Calculations on B2 NiMn (space group Pm-3m) with PBEsol+DMFT yield a largest lasting moment of a d shell in the paramagnet of 3.637 μB and a largest instantaneous moment of a d shell of 3.769 μB.